First-principles data

We ran PBEsol on HSE06 geometries on a Si_Ga-Cd_Ga pair in GaN (gallium mononitride) (charge +1, spin 1/2, about C1 symmetry, nucleus: Ga with 4 N at 1.92 to 1.99 Å, 1.95 Å from the atom with the most spin) and found that its e²qQ/h for ⁶⁹Ga is -14.1 MHz and its ∫(ρ↑ − ρ↓) dV over the atom's Voronoi cell is 0.000 electrons.